formula  symmetry  functional  remark  wavenumber of the most imaginary phonon mode [1/cm]  maximum phonon wavenumber [1/cm]  highest Γ-point LO phonon wavenumber [1/cm]
Sr4GeSe5  I4  r2SCAN+rVV10  has imaginary modes  -22  220  220